First-principles data

PrPS4 (space group I41/acd) / DFT (r2SCAN) / mean on site force constant (Pr): 112 N/m / mean on site force constant (P): 390 N/m / mean on site force constant (S): 151 N/m
PtAg3 intermetallic (space group Pm-3m) / DFT (r2SCAN) / mean on site force constant (Pt): 111 N/m / mean on site force constant (Ag): 102 N/m
Ti4GaC3 (space group P63/mmc) / DFT (r2SCAN) / mean on site force constant (Ti): 279 N/m / mean on site force constant (Ga): 81 N/m / mean on site force constant (C): 260 N/m
Fe15Co intermetallic (space group Pm-3m) / DFT (r2SCAN) / mean on site force constant (Fe): 171 N/m / mean on site force constant (Co): 183 N/m
Ba3CoSb2O9 (space group P-3m1) / r²SCAN+U / mean on site force constant (Ba): 118 N/m / mean on site force constant (Co): 134 N/m / mean on site force constant (Sb): 531 N/m / mean on site force constant (O): 165 N/m
SrCaW2O8 (space group I-4m2) / DFT (r2SCAN) / mean on site force constant (Sr): 138 N/m / mean on site force constant (Ca): 83 N/m / mean on site force constant (W): 1084 N/m / mean on site force constant (O): 275 N/m
trigonal lithium niobate / DFT (r2SCAN) / mean on site force constant (Li): 48 N/m / mean on site force constant (Nb): 511 N/m / mean on site force constant (O): 216 N/m
monazite-type calcium selenate / DFT (r2SCAN) / mean on site force constant (Ca): 91 N/m / mean on site force constant (Se): 966 N/m / mean on site force constant (O): 269 N/m